According to SCAN+rVV10, a neutral O vacancy (next to 1 Mg and 3 Zn) in MgCdZnO3 [P63mc] (48-atom cell, from the pure elements) (remark: doubtful: it includes the strain energy of another functional's geometry) has an E_f of 5.1 eV.
According to PBEsol, the (100) facet of RuMnBaP2 [I-4m2, #119] (slab thickness = 5.8 Å) has a surface energy σ of 1.5 J/m2.
According to r²SCANh, InGa4Sb5 [Imm2] (remark: doubtful) has a RI at 589 nm of 4.747 and an extinction coefficient k at 589 nm of 1.111.
At the SevenNet-0 (machine-learned potential) level, the (010) facet of CuAgCs2O4 [Amm2, #38] (slab thickness = 10.4 Å) shows a surface energy σ of 0.2 J/m2.
According to PBEsol, Rb2TeO2F4 [C2/m] has an arithmetic mean of the Voigt and Reuss shear moduli of 9.95 GPa, a VRH-averaged elastic modulus E of 26.04 GPa, a ν_VRH of 0.308, a longitudinal wave velocity of the polycrystalline aggregate of 2.857 km s⁻¹ and a S-wave velocity of the polycrystalline material of 1.504 km s⁻¹.
At the PET-OMAD-S (machine-learned potential) level, InCu2Sc2 [P4/mbm, #127] shows a volume of 17 Å3/atom.
According to r2SCAN, yttrium replacing barium (Y_Ba) in ordered Ba0.25Sr0.75O [Cmmm, #65] (1/4 substitution) has a unit-cell edge length a of 7.357 Å, a b-axis length of 10.41 Å, a cell length c of 3.687 Å, a mean dopant–neighbour distance over the 6 closest atoms of 2.368 Å and a relative variation of the volume per atom of -3.011 %.
According to PET-MAD-S 1.6 (machine-learned potential), silicon replacing arsenic (Si_As) (site 1 of 2) in ordered Ta0.5Nb0.5As0.5P0.5 [Cc, #9] (1/8 substitution) has a substitution energy of 0.6 eV.